Calculated properties

Within r2SCAN with half a core hole, an O atom (neighbours Ga at 1.79 Å (which has 4 O), Zn at 2.01 Å (5 O), In at 2.06 Å (6 O)) in amorphous InGaZnO4 (cooled at 270 K/ps) (defect-free, quenched sample 8, 1 eV broadening, energy scale calibrated to ZnO's measured peak) (remark: such values missed their lab check; a learned potential made the glass) is found to have an O K-edge XANES onset energy at σ = 0.25 Mb of 531.68 eV, an absorption-weighted mean photon energy ⟨E⟩ at the O K edge from 528 to 548 eV of 538.92 eV, a X-ray absorption peak energy Ep (O K edge, 1st of 4 peaks) of 534.6 eV, an O K-edge XAS peak position (peak 2 of 4) of 536.2 eV, an energy of the 3rd of 4 peaks in the O K-edge XAS spectrum of 539.3 eV and an O K-edge XANES peak energy (peak 4 of 4) of 542.2 eV. Within r2SCAN with a full core hole, an O atom (neighbours Zn at 1.94 Å (which has 4 O), Zn at 2.02 Å (4 O), In at 2.11 Å (5 O), In at 2.31 Å (5 O); 2.4 Å from the defect) at an O vacancy (charge +2; the missing O was bonded to 2 In and 2 Zn; nearest metals Zn at 2.3 Å, Zn at 2.4 Å, In at 2.4 Å, In at 2.7 Å and Zn at 2.9 Å) in a-In-Zn-O (cation ratio In:Zn = 1:5) (1 eV smearing, energy calibration from the experimental ZnO peak position) (remark: such values missed their lab check; a learned potential made the glass) is found to have an O K-edge XANES onset energy at σ = 0.25 Mb of 531.88 eV, an absorption-weighted mean photon energy ⟨E⟩ at the O K edge from 528 to 548 eV of 538.40 eV, a X-ray absorption peak energy Ep (O K edge, 1st of 3 peaks) of 533.7 eV, an O K-edge XAS peak position (peak 2 of 3) of 538.9 eV and an energy of the 3rd of 3 peaks in the O K-edge XAS spectrum of 542.5 eV. The mean spectrum of 8 random O atoms in a-In–Ga–Zn–O with cation ratio In:Ga:Zn = 2:3:1 (melt-quench model no. 1, without defects, 1 eV smearing, energy calibration from the experimental ZnO peak position) was studied in LAK with a full core hole on r2SCAN geometries (remark: such values missed their lab check; a learned potential made the glass), where its O K-edge XANES onset energy at σ = 0.25 Mb equals 532.12 eV, its absorption-weighted mean photon energy ⟨E⟩ at the O K edge from 528 to 548 eV equals 538.60 eV and its photon energy at the only peak of the oxygen K-edge X-ray absorption spectrum equals 534.8 eV. An O atom (neighbours In at 2.13 Å (which has 5 O), In at 2.16 Å (6 O), In at 2.21 Å (6 O), In at 2.35 Å (5 O)) in a-In–Ga–Zn–O with cation ratio In:Ga:Zn = 3:2:1 (melt-quench model no. 4, without defects, 1 eV smearing, energy calibration from the experimental ZnO peak position) was studied in r2SCAN with half a core hole (remark: such values missed their lab check; a learned potential made the glass), where its O K-edge XANES onset energy at σ = 0.25 Mb equals 531.41 eV, its absorption-weighted mean photon energy ⟨E⟩ at the O K edge from 528 to 548 eV equals 538.31 eV, its X-ray absorption peak energy Ep (O K edge, 1st of 4 peaks) equals 533.4 eV, its O K-edge XAS peak position (peak 2 of 4) equals 536.1 eV, its energy of the 3rd of 4 peaks in the O K-edge XAS spectrum equals 538.2 eV and its O K-edge XANES peak energy (peak 4 of 4) equals 540.8 eV. Within r2SCAN with half a core hole, an O atom (neighbours Ga at 1.79 Å (which has 4 O), Ga at 1.86 Å (4 O), Ga at 2.02 Å (5 O)) in amorphous In-Ga-Zn oxide (In:Ga:Zn = 1:3:2) (defect-free, quenched sample 6, 1 eV broadening, energy scale calibrated to ZnO's measured peak) (remark: such values missed their lab check; a learned potential made the glass) is found to have an O K-edge XANES onset energy at σ = 0.25 Mb of 533.18 eV, an absorption-weighted mean photon energy ⟨E⟩ at the O K edge from 528 to 548 eV of 539.30 eV, a X-ray absorption peak energy Ep (O K edge, 1st of 2 peaks) of 535.4 eV and an O K-edge XAS peak position (peak 2 of 2) of 541.6 eV. Within LAK with a full core hole on r2SCAN geometries, an O atom (neighbours Ga at 1.90 Å (which has 4 O), Ga at 1.90 Å (5 O), Ga at 2.12 Å (5 O), Zn at 2.14 Å (4 O); 3.09 Å from the defect) at an O vacancy (charge +2; the missing O was bonded to 3 Ga and 1 Zn; nearest metals Ga at 2.1 Å, Ga at 2.3 Å, Ga at 2.8 Å, Zn at 2.9 Å and Ga at 3.1 Å) in a-Ga-Zn-O (cation ratio Ga:Zn = 5:1) (1 eV smearing, energy calibration from the experimental ZnO peak position) (remark: such values missed their lab check; a learned potential made the glass; includes a lasting rearrangement of the glass) is found to have an O K-edge XANES onset energy at σ = 0.25 Mb of 532.81 eV, an absorption-weighted mean photon energy ⟨E⟩ at the O K edge from 528 to 548 eV of 538.67 eV, a X-ray absorption peak energy Ep (O K edge, 1st of 2 peaks) of 534.2 eV and an O K-edge XAS peak position (peak 2 of 2) of 537.1 eV. Within r2SCAN with half a core hole, an O atom (neighbours Zn at 2.16 Å (which has 4 O), In at 2.26 Å (6 O), In at 2.32 Å (6 O), In at 2.32 Å (6 O)) in a-In-Zn-O (cation ratio In:Zn = 2:1) (melt-quench model no. 6, without defects, 1 eV smearing, energy calibration from the experimental ZnO peak position) (remark: such values missed their lab check; a learned potential made the glass) is found to have an O K-edge XANES onset energy at σ = 0.25 Mb of 530.89 eV, an absorption-weighted mean photon energy ⟨E⟩ at the O K edge from 528 to 548 eV of 537.81 eV, a X-ray absorption peak energy Ep (O K edge, 1st of 3 peaks) of 533.3 eV, an O K-edge XAS peak position (peak 2 of 3) of 537.1 eV and an energy of the 3rd of 3 peaks in the O K-edge XAS spectrum of 545.1 eV. Within r2SCAN with half a core hole, an O atom (neighbours Ga at 1.87 Å (which has 4 O), Ga at 1.91 Å (4 O), Ga at 2.01 Å (5 O), Zn at 2.37 Å (4 O); 2.94 Å from the defect) at an O vacancy (charge 0; the missing O was bonded to 1 Ga and 2 Zn; nearest metals Ga at 1.5 Å, Zn at 1.5 Å, Zn at 1.9 Å, Ga at 3.0 Å and Zn at 3.3 Å) in a-Ga-Zn-O (cation ratio Ga:Zn = 1:2) (1 eV smearing, energy calibration from the experimental ZnO peak position) (remark: such values missed their lab check; a learned potential made the glass) is found to have an O K-edge XANES onset energy at σ = 0.25 Mb of 532.77 eV, an absorption-weighted mean photon energy ⟨E⟩ at the O K edge from 528 to 548 eV of 539.24 eV, a X-ray absorption peak energy Ep (O K edge, 1st of 3 peaks) of 535.4 eV, an O K-edge XAS peak position (peak 2 of 3) of 538.0 eV and an energy of the 3rd of 3 peaks in the O K-edge XAS spectrum of 543.0 eV. Within r2SCAN with half a core hole, a hydroxyl's O at interstitial H (charge +1) in a-Ga-Zn-O (cation ratio Ga:Zn = 2:1) (remark: such values missed their lab check; a learned potential made the glass; some sites include a lasting rearrangement of the glass) is found to have a mean of 32 site-resolved O K-edge NEXAFS onsets (threshold of 0.25 Mb, spectra broadened by 1 eV and calibrated to the experimental peak of ZnO) of 534.16 eV, a lowest O K-edge XAS onset energy among 32 sites (at a cross section of 0.25 Mb, broadened by 1 eV, aligned to the experimental ZnO peak) of 533.42 eV, an O K-edge XANES onset energy (maximum across 32 sites, 0.25 Mb cross-section criterion, 1 eV broadening, energy scale aligned with the measured ZnO peak) of 534.89 eV, a standard deviation (1σ) of the O K-edge absorption onset over 32 sites of 0.36 eV, an O K-edge onset for O bonded to 2 Ga (σ = 0.25 Mb, 1 eV broadening, calibrated to expt. ZnO peak, avg. of 12 sites) of 534.23 eV and a mean E_onset at the O K edge (10 sites bonded to 1 Ga + 1 Zn, threshold 0.25 Mb, broadening 1 eV, calibrated to expt. ZnO peak) of 534.01 eV. Within r2SCAN with half a core hole, an O atom (neighbours Ga at 1.89 Å (which has 4 O), In at 2.17 Å (6 O), In at 2.20 Å (6 O), In at 2.29 Å (5 O)) in a-In–Ga–Zn–O with cation ratio In:Ga:Zn = 3:1:1 (melt-quench model no. 6, without defects, 1 eV smearing, energy calibration from the experimental ZnO peak position) (remark: such values missed their lab check; a learned potential made the glass) is found to have an O K-edge XANES onset energy at σ = 0.25 Mb of 531.59 eV, an absorption-weighted mean photon energy ⟨E⟩ at the O K edge from 528 to 548 eV of 538.99 eV, a X-ray absorption peak energy Ep (O K edge, 1st of 3 peaks) of 533.7 eV, an O K-edge XAS peak position (peak 2 of 3) of 538.1 eV and an energy of the 3rd of 3 peaks in the O K-edge XAS spectrum of 544.0 eV.